Simulation summary

formula  case  method  remark  band velocity renormalization v/v_undoped at the Fermi surface (corrected for Brillouin-zone folding)  spectral weight retained by the unfolded band at EF [%]  contribution of zinc orbitals to the band on the Fermi surface (FS) [%]  pre-doping band weight on the replaced atom at EF [%]
GaAs (F-43m) at a substitutional Zn doping level of 6.9×10²⁰ cm⁻³ (Ga-site dopant fraction x = 3.12%)  periodically repeated neutral dopants, lattice constants fixed at the undoped r2SCAN values, no SOC  r2SCAN meta-GGA  not checked against measurements  0.99  96  2.2  0.9